Crystal	Symmetry	System	Method	Volume [A^3/atom]
ordered TaMo0.5W0.5N	P21/m	superlattice, 2/2 stacking	r2SCAN	12.4